- HfSiO4 (I41/amd), F on O's site next to Ti on Hf's site, charge 0, spin 1/2, about Cs symmetry, nucleus: F with 1 Si at 1.65 Å and 1 Hf at 2.23 Å, part of the defect, 2.77 Å from the atom with the most spin: PBEsol on HSE06 geometries net spin within the atom's Voronoi cell 0.023 electrons
- 4H-SiC (P6$_{3}$mc), substitutional chlorine on the carbon site paired with a fluorine interstitial defect (Cl$_{C}$–F$_{i}$), 4H polytype, charge +1, spin 1/2, on the hexagonal site of C, about C1 symmetry, nucleus: Si with 4 C at 1.88 to 1.90 Å and 1 Si at 2.63 Å, 2.63 Å from the atom with the most spin: DD-PBE0 on HSE06 geometries net spin within the atom's Voronoi cell 0.052 electrons
- GaP, substitutional silicon on the gallium site paired with a gallium vacancy (Si$_{Ga}$–V$_{Ga}$), charge +1, spin 3/2, about Cs symmetry, nucleus: P with 4 Ga at 2.36 to 2.37 Å, 3.79 Å from the atom with the most spin, mean of 2 alike: PBEsol on HSE06 geometries (remark: the ground state is unsure; not a gapped ground state in this method) net spin within the atom's Voronoi cell 0.051 electrons
- HfO$_{2}$ (Pca2$_{1}$), substitutional titanium on the hafnium site paired with an oxygen vacancy (Ti$_{Hf}$–V$_{O}$), charge +1, spin 1/2, on the O site with 4 Hf at a mean 2.18 Å, about C1 symmetry, nucleus: Hf with 7 O at 2.09 to 2.24 Å, 3.69 Å from the atom with the most spin: PBEsol on HSE06 geometries (remark: the electron may be partly the host's own) net spin within the atom's Voronoi cell 0.005 electrons
- Ge, vanadium substitutional, at the measured lattice, charge -1, spin 1, about Td symmetry, nucleus: Ge with 4 Ge at 2.44 to 2.45 Å, 6.19 Å from the atom with the most spin, mean of 12 alike: HSE06 net spin within the atom's Voronoi cell -0.005 electrons, s contribution to the site's PAW-sphere spin magnetisation -0.001 electrons, spin-up minus spin-down p occupation in the atom's PAW sphere -0.002 electrons
- zinc-blende InP (F-43m), N on P's site next to a vacancy of P, charge 0, spin 1/2, about C1 symmetry, nucleus: In with 1 N at 2.23 Å and 3 P at 2.58 to 2.59 Å, 3.72 Å from the atom with the most spin: r²SCAN on HSE06 geometries (remark: this charge is never the stable one) net spin within the atom's Voronoi cell 0.017 electrons
- ZnO, substitutional silver on the zinc site paired with a zinc vacancy (Ag$_{Zn}$–V$_{Zn}$), charge +1, spin 1, about C1 symmetry, nucleus: Ag with 4 O at 1.89 to 2.25 Å, part of the defect, 4.67 Å from the atom with the most spin: DD-PBE0 on HSE06 geometries (remark: the ground state is unsure) net spin within the atom's Voronoi cell 0.006 electrons
- cubic Y$_{2}$O$_{3}$ (Ia$\bar{3}$), substitutional zinc on the yttrium site (Zn$_{Y}$), charge +2, spin 3/2, on the Y site with 6 O at a mean 2.28 Å, about C3 symmetry, nucleus: Y with 6 O at 2.22 to 2.33 Å, 2.3 Å from the atom with the most spin, mean of 3 alike: r²SCAN on HSE06 geometries (remark: a lower, rearranged state exists; the ground state is unsure) net spin within the atom's Voronoi cell -0.009 electrons
- ZrSiO$_{4}$ (I4$_{1}$/amd), hydrogen interstitial defect paired with a hydrogen interstitial defect (H$_{i}$–H$_{i}$), charge -1, spin 1/2, about C1 symmetry, nucleus: Si with 4 O at 1.61 to 1.64 Å, 3.69 Å from the atom with the most spin: PBEsol on HSE06 geometries (remark: this charge is never the stable one) net spin within the atom's Voronoi cell 0.004 electrons
- AlN, substitutional hafnium on the aluminum site paired with substitutional yttrium on the aluminum site (Hf$_{Al}$–Y$_{Al}$), charge -1, spin 1, about Cs symmetry, nucleus: Al with 4 N at 1.82 to 1.90 Å, 5.47 Å from the atom with the most spin, mean of 2 alike: PBEsol on HSE06 geometries net spin within the atom's Voronoi cell 0.009 electrons
- zinc-blende Si$_{0.5}$Ge$_{0.5}$, substitutional niobium on the silicon site (Nb$_{Si}$), an ordered alloy, charge -1, spin 1, about Td symmetry, nucleus: Si with 4 Ge at 2.38 to 2.40 Å, 3.96 Å from the atom with the most spin, mean of 12 alike: PBEsol on HSE06 geometries net spin within the atom's Voronoi cell 0.018 electrons
- diamond cubic Si (Fd-3m), Te on Si's site next to Zn on Si's site, charge +1, spin 1/2, about Cs symmetry, nucleus: Zn with 3 Si at 2.32 to 2.39 Å and 1 Te at 2.69 Å, part of the defect, 2.39 Å from the atom with the most spin: PBEsol on HSE06 geometries (remark: probably depends on the cell's size) net spin within the atom's Voronoi cell 0.071 electrons
- α-Al$_{2}$O$_{3}$ (R$\bar{3}$c), substitutional ruthenium on the aluminum site (Ru$_{Al}$), charge +1, spin 1, about C1 symmetry, nucleus: Ru with 6 O at 1.93 to 1.99 Å, part of the defect and with the most spin: HSE06 net spin within the atom's Voronoi cell 1.565 electrons, s contribution to the site's PAW-sphere spin magnetisation 0.007 electrons, spin-up minus spin-down p occupation in the atom's PAW sphere 0.008 electrons, d-projected spin magnetization within the atom's PAW sphere 1.523 electrons, N$_{f}$↑ − N$_{f}$↓ in the atom's PAW sphere 0.001 electrons
- cubic diamond (C), germanium substitutional paired with a magnesium substitutional (Ge$_{C}$–Mg$_{C}$), charge -1, spin 1/2, about Cs symmetry, nucleus: C with 4 C at 1.49 to 1.58 Å, 2.24 Å from the atom with the most spin, mean of 2 alike: r²SCAN on HSE06 geometries net spin within the atom's Voronoi cell 0.019 electrons
- monoclinic ZrO$_{2}$ (P2$_{1}$/c), substitutional niobium on the zirconium site paired with a fluorine interstitial defect (Nb$_{Zr}$–F$_{i}$), charge -1, spin 1/2, about C1 symmetry, nucleus: Zr with 7 O at 2.04 to 2.30 Å, 3.8 Å from the atom with the most spin: DD-PBE0 on HSE06 geometries net spin within the atom's Voronoi cell 0.008 electrons
- GaAs, titanium interstitial defect (Ti$_{i}$), charge +2, spin 1, about C3v symmetry, nucleus: Ga with 4 As at 2.36 to 2.53 Å and 1 Ti at 2.71 Å, 2.71 Å from the atom with the most spin: HSE06 net spin within the atom's Voronoi cell 0.021 electrons, s contribution to the site's PAW-sphere spin magnetisation -0.001 electrons, spin-up minus spin-down p occupation in the atom's PAW sphere 0.006 electrons, d-projected spin magnetization within the atom's PAW sphere 0.002 electrons
- hexagonal La$_{2}$O$_{3}$ (P$\bar{3}$m1), substitutional hafnium on the lanthanum site paired with interstitial oxygen (Hf$_{La}$–O$_{i}$), charge 0, spin 1/2, about Cs symmetry, nucleus: La with 7 O at 2.37 to 2.72 Å, 2.42 Å from the atom with the most spin: HSE06 (remark: this charge is never the stable one) net spin within the atom's Voronoi cell 0.015 electrons, s contribution to the site's PAW-sphere spin magnetisation 0.002 electrons, spin-up minus spin-down p occupation in the atom's PAW sphere 0.008 electrons, d-projected spin magnetization within the atom's PAW sphere 0.003 electrons, N$_{f}$↑ − N$_{f}$↓ in the atom's PAW sphere 0.002 electrons
- GaN, substitutional aluminum on the gallium site paired with substitutional fluorine on the nitrogen site (Al$_{Ga}$–F$_{N}$), charge +1, spin 1/2, about Cs symmetry, nucleus: N with 4 Ga at 1.94 to 1.95 Å, 1.94 Å from the atom with the most spin, mean of 2 alike: r²SCAN on HSE06 geometries (remark: this charge is never the stable one) net spin within the atom's Voronoi cell 0.051 electrons
- quartz (SiO$_{2}$) (P3$_{2}$21), substitutional gallium on the silicon site paired with a potassium interstitial defect (Ga$_{Si}$–K$_{i}$), charge +1, spin 1/2, about C1 symmetry, nucleus: Si with 4 O at 1.59 to 1.63 Å, 3.89 Å from the atom with the most spin: DD-PBE0 on HSE06 geometries (remark: HSE06, which gave the structure, may spread the hole too far) net spin within the atom's Voronoi cell 0.001 electrons
- cassiterite (SnO$_{2}$), substitutional nitrogen on the oxygen site paired with substitutional nitrogen on the oxygen site (N$_{O}$–N$_{O}$), charge -1, spin 1/2, about Cs symmetry, nucleus: Sn with 5 O at 2.05 to 2.08 Å and 1 N at 2.11 Å, 2.11 Å from the atom with the most spin, mean of 2 alike: DD-PBE0 on HSE06 geometries net spin within the atom's Voronoi cell -0.005 electrons
- tetragonal SrTiO$_{3}$, substitutional sodium on the strontium site paired with substitutional scandium on the titanium site (Na$_{Sr}$–Sc$_{Ti}$), charge -1, spin 1/2, about C1 symmetry, nucleus: Sc with 6 O at 2.03 to 2.09 Å, part of the defect, 4.32 Å from the atom with the most spin: HSE06 (remark: this charge is never the stable one; some of the distortion may be the host's own) net spin within the atom's Voronoi cell 0.000 electrons, spin-up minus spin-down p occupation in the atom's PAW sphere 0.001 electrons, d-projected spin magnetization within the atom's PAW sphere -0.001 electrons
- beta-Si$_{3}$N$_{4}$, substitutional carbon on the nitrogen site paired with a silicon-on-nitrogen antisite defect (C$_{N}$–Si$_{N}$), charge +1, spin 1/2, on the N site with 3 Si at a mean 1.73 Å and the N site with 3 Si at a mean 1.73 Å, about C1 symmetry, nucleus: Si with 1 C at 1.88 Å and 3 Si at 2.21 to 2.32 Å, part of the defect and with the most spin: r²SCAN on HSE06 geometries (remark: this charge is never the stable one) net spin within the atom's Voronoi cell 0.309 electrons
- HfZrO4 (Pc), Al on Hf's site next to W on Hf's site, polar orthorhombic phase, Hf and Zr in alternate (001) planes, charge -2, spin 3/2, about C1 symmetry, nucleus: Hf with 7 O at 2.03 to 2.27 Å, 3.41 Å from the atom with the most spin: HSE06 net spin within the atom's Voronoi cell 0.007 electrons, d-projected spin magnetization within the atom's PAW sphere 0.005 electrons
- rutile TiO$_{2}$ (P4$_{2}$/mnm), substitutional fluorine on the oxygen site paired with substitutional fluorine on the oxygen site (F$_{O}$–F$_{O}$), charge 0, spin 1, about C2 symmetry, nucleus: O with 3 Ti at 1.87 to 2.02 Å, 2.02 Å from the atom with the most spin, mean of 2 alike: r²SCAN on HSE06 geometries net spin within the atom's Voronoi cell 0.009 electrons